a-InGaZnO (In:Ga:Zn = 4:2:3), Zn atom (bonded to 5 O; 2.81 Å from the defect) at interstitial H (charge +1; as a hydroxyl; nearest metals Zn at 2.5 Å, Zn at 2.7 Å, Zn at 2.8 Å, In at 2.9 Å and Ga at 3.6 Å) by r²SCAN (remark: such values missed their lab check; a learned potential made the glass) -> quadrupole coupling C_Q of ⁶⁷Zn -22.7 MHz, field-gradient asymmetry η 0.53
a-InGaZnO (In:Ga:Zn = 1:1:2), Zn atom (bonded to 4 O; 2.75 Å from the defect) at interstitial H (charge +1; as a hydroxyl; nearest metals In at 2.5 Å, Zn at 2.5 Å, In at 2.7 Å, In at 2.7 Å and Zn at 2.7 Å) by r²SCAN (remark: such values missed their lab check; a learned potential made the glass) -> quadrupole coupling C_Q of ⁶⁷Zn -22.3 MHz, field-gradient asymmetry η 0.85
amorphous InGaZnO4, Zn atom (bonded to 4 O; to 5 O without the defect; 3.93 Å from the defect) at an O vacancy (charge +2; the missing O was bonded to 2 In and 1 Zn; nearest metals In at 2.0 Å, In at 2.1 Å, Zn at 2.8 Å, Zn at 3.5 Å and Ga at 3.6 Å) by r²SCAN (remark: such values missed their lab check; a learned potential made the glass; includes a lasting rearrangement of the glass) -> quadrupole coupling C_Q of ⁶⁷Zn -33.8 MHz, field-gradient asymmetry η 0.87
a-InGaZnO (In:Ga:Zn = 1:1:4), Zn atom (bonded to 4 O; 2.50 Å from the defect) at interstitial H (charge +1; as a hydroxyl; nearest metals Ga at 2.5 Å, Zn at 2.5 Å, Zn at 2.5 Å, Zn at 2.6 Å and Zn at 2.9 Å) by HSE06 on r²SCAN geometries (remark: such values missed their lab check; a learned potential made the glass) -> quadrupole coupling C_Q of ⁶⁷Zn -16.6 MHz
a-InGaZnO (In:Ga:Zn = 2:1:1), Zn atom (bonded to 5 O at 2.00 to 2.27 Å), defect-free quenched configuration #2 by HSE06 on r²SCAN geometries (remark: such values missed their lab check; a learned potential made the glass) -> quadrupole coupling C_Q of ⁶⁷Zn -21.0 MHz
a-InGaZnO (In:Ga:Zn = 2:2:1), Zn atom (bonded to 4 O; to 5 O without the defect; 3.77 Å from the defect) at interstitial H (charge -1; as H on metal; nearest metals Ga at 1.6 Å, Ga at 2.4 Å, Zn at 2.5 Å, Zn at 3.0 Å and In at 3.5 Å) by r²SCAN (remark: such values missed their lab check; a learned potential made the glass; usually not the lowest form at this charge; includes a lasting rearrangement of the glass) -> quadrupole coupling C_Q of ⁶⁷Zn 8.9 MHz, field-gradient asymmetry η 0.88
amorphous indium-zinc oxide (1:3 In:Zn), Zn atom (bonded to 4 O; to 5 O without the defect; 3.37 Å from the defect) at interstitial H (charge +1; as a hydroxyl; nearest metals Zn at 2.2 Å, Zn at 2.3 Å, In at 2.7 Å, In at 2.8 Å and Zn at 2.9 Å) by HSE06 on r²SCAN geometries (remark: such values missed their lab check; a learned potential made the glass) -> quadrupole coupling C_Q of ⁶⁷Zn -29.4 MHz
amorphous In-Ga-Zn oxide (In:Ga:Zn = 1:3:6), Zn atom (bonded to 4 O; 3.48 Å from the defect) at an O vacancy (charge +2; the missing O was bonded to 2 Ga and 1 Zn; nearest metals Ga at 1.8 Å, Zn at 2.0 Å, Ga at 2.7 Å, Zn at 3.0 Å and Zn at 3.5 Å) by r²SCAN (remark: such values missed their lab check; a learned potential made the glass; includes a lasting rearrangement of the glass; the sign means little, as η is near 1) -> quadrupole coupling C_Q of ⁶⁷Zn 21.2 MHz, field-gradient asymmetry η 0.90
amorphous Ga-Zn oxide (Ga:Zn = 1:1), Zn atom (neighbours O at 1.93, 2.00 and 2.01 Å; H at 1.69 and 2.09 Å; nearest metal Ga at 3.11 Å; 1.69 Å from the defect) at an O vacancy holding two H (charge 0; as two H on metals; the missing O was bonded to 2 Ga and 1 Zn; nearest metals Ga at 1.8 Å, Zn at 1.9 Å, Ga at 2.2 Å, Zn at 3.2 Å and Ga at 3.2 Å) by LAK on r²SCAN geometries (remark: such values missed their lab check; a learned potential made the glass) -> quadrupole coupling C_Q of ⁶⁷Zn -11.3 MHz, field-gradient asymmetry η 0.21